{"formula": "interstitial N at the coincidence interface of C54 TiSi2(001) with bcc Ta(110)", "case": "interface of 6:15 surface cells with one solute atom in each 1.18 nm², lattices rotated 10.7° relative to each other, Ta strain components 1.6% and 0.2%, shortest cell edge a and longest c", "xc": "r2SCAN", "remark": "not checked against measurements; an idealized interface, with no sites tried inside the Ta", "segregation energy for the energetically preferred site, interstitial solute in bulk TiSi2 as reference (negative = stable segregation) [eV]": -3.31}